{"formula": "Mg7In2(11-20) slab", "sg": "#162", "case": "5.5 Å film", "xc": "MS0", "remark": "doubtful: it includes the strain energy of another functional's geometry", "surface formation energy [J m⁻²]": 0.66}